Calculated properties

transition-state theory on rev-vdW-DF2//r²SCAN+rVV10 (no better than guessing on published processes) predicts that the initial uptake of MoCl5 after the inhibitor 1,2,4-triazole (100 Pa; a layer with a one-molecule gap in each cell wherever it stays) on bare W(110) versus amorphous Si3N4 with 4.3 NH2 and 4.3 NH per nm² (precursor at 10 Pa) (remark: this method missed its lab check on sticking probabilities; first steps on ideal surfaces, not a film's selectivity; one patch of a glass that a learned potential made; the slab has a lower form; this approach missed its lab check on selectivity; uptake on Si3N4 may be too high; uptake on W(110) may be too high) has an orders of magnitude by which uptake on W(110) is faster than on Si3N4 at 250 °C of 0.0, an orders of magnitude by which uptake on W(110) is faster than on Si3N4 at 400 °C of 0.5 and an orders of magnitude by which uptake on W(110) is faster than on Si3N4 at 550 °C of 5.5.
HSE predicts that interstitial As in beta-Si3N4 (P63/m) (charge +2, 1 unpaired electron) (remark: rough, as an atom is too loosely held to be harmonic) has an As–N bond-stretching force constant (6 nearest N neighbours) of -1.6 eV/Å².
r²SCAN+rVV10 predicts that the etch step (*O)3SiF + HF(g) → (*O)2SiF2 + *OH (HF breaking the Si-O back bond) on a-SiO2, surface OH number density = 4.1 per nm² (four-coordinate silicon site, initial bond distances 1.59 Å to fluorine and 1.60, 1.63 and 1.63 Å to oxygen, 1.45 nm² cell) (remark: one patch of a glass that a learned potential made; one site of one small amorphous model; the reference surface relaxed to a lower form; the surface is metastable, as it has a lower form) has a Bader atomic charge of the reacting silicon atom in the transition-state structure of 3.36 e, a Bader atomic charge of the reacting oxygen atom in the transition-state structure of -1.59 e, a Bader atomic charge of the reacting fluorine atom in the transition-state structure of -0.80 e and a Bader atomic charge of the reacting hydrogen atom in the transition-state structure of 0.69 e.
r²SCAN-D4//ωB97X-D3(BJ) gives the gas-phase ligand exchange GeCl4 + Al(N(CH3)2)3 → GeCl3N(CH3)2 + Al(N(CH3)2)2Cl (remark: not checked against measurements) an activation enthalpy ΔH‡ at 298 K for the singlet pathway from isolated reactants of -1.2 kJ/mol.
rev-vdW-DF2//r²SCAN+rVV10 predicts that the reaction RuO4 → RuO3* + O* at a full inhibitor layer of methanethiol (bound by MeSH → CH3S* + ½ H2; 6.3 per nm²) on bare Ru(0001) slab (supercell area of 1.57 nm²) (remark: not checked against measurements; other bonds change too; the inhibitors move aside, over an unknown barrier) has an energy of the adsorbed products relative to the separated reactants of -2.73 eV.
r²SCAN+rVV10 predicts that AlH3(NMe3) adsorbed on hydroxylated α-Al2O3(0001), with 15.3 bridging OH per nm² (molecular adsorption, coverage 0.73 nm⁻²) has an E_def(surface) of 0.31 eV, a molecular deformation energy on adsorption of 0.52 eV, an interaction term of the adsorption energy, with adsorbate and surface in their deformed geometries of -1.99 eV and an adsorption energy contribution from nonlocal vdW correlation of -0.31 eV.
RPBE gives Ru on a lattice site in Ag (Fm-3m) (remark: the same calculation in PBEsol missed its lab check) a principal value of the isotropic elastic dipole tensor, P (positive = expansive) of -2.9 eV.
ωB97M-V//ωB97X-D3(BJ) predicts that the gas-phase association complex of MoCl5 and Si(NH2)4 preceding formation of Mo(NHSi(NH2)3)Cl4 with loss of HCl (doublet; second reactant: a molecular model of an amino group; surface modeled: silicon nitride) (remark: not checked against measurements) has a ΔH(298 K) relative to separated reactants of -112.4 kJ/mol.
PBE0-D3(BJ)/SMD//B3LYP-D4 with no outer waters and a literature proton hydration energy predicts that the reaction [SiF2(OH)2] + H2O ⇌ [SiF2(OH)3]⁻ + H⁺ in aqueous solution (remark: the same calculation in ωB97M-V/SMD missed its lab check; the method's mean absolute error on like measurements is 4.1 log units) has an acid ionization constant (pK_a) at 25 °C of 5.6.
HSE06 ΔSCF on r²SCAN+rVV10 geometries gives a surface Zn atom (bonded to 4 O; 1.2 Å below the adsorbate-free surface's top heavy atom; one of 3 alike) beside the adsorbed product of the step O-H* + GaEt3 → O-GaEt2* + C2H6 on hydroxylated wurtzite ZnO(0001) surface with 5.6 OH per nm² in bridge sites (coverage 0.92 × 10¹⁴ cm⁻²) (remark: its lab check passed, but had no case like this; the slab has an unscreened polarization field; the slab's own field lowers the top's lines by roughly 0.2 eV against the substrate's; its calibration, in a metal, may not carry over; the product may have lower forms) a Zn 2p3/2 core-electron binding energy (CEBE) from the adsorbate-free substrate's vacuum level on a scale anchored to one measured line of 1024.72 eV.
r²SCAN with half a core hole predicts that an O atom (neighbours Ga at 1.83 Å (which has 4 O), Ga at 1.84 Å (4 O)) in amorphous In-Ga-Zn oxide (In:Ga:Zn = 1:3:2) (defect-free, quenched sample 3, 1 eV broadening, energy scale calibrated to ZnO's measured peak) (remark: not checked against measurements; a learned potential made the glass) has a peak absorption cross section at the oxygen K edge (1st peak out of 2) of 1.11 Mb and an O K-edge XANES peak height (absolute cross section, 2nd of 2 peaks) of 0.89 Mb.
B2GP-PLYP-D3(BJ)//ωB97X-D3(BJ) predicts that the gas-phase dissociative electron attachment e⁻ + CClBr3 → CClBr2 + Br⁻ (remark: not checked against measurements) has a thermochemical threshold at 0 K of -1.01 eV.